Computed values

Calculations on MoCaSiO$_{5}$ in C2/c, No. 15 with MS0 yield a largest spin moment on one atom of 1.739 μB.
With AM05, we obtain for a (100)-oriented surface of inverse trirutile WCr$_{2}$O$_{6}$ in P4$_{2}$/mnm, No. 136 (9.1 Å slab) (remark: not the ground state) a largest spin moment on one atom of 2.721 μB.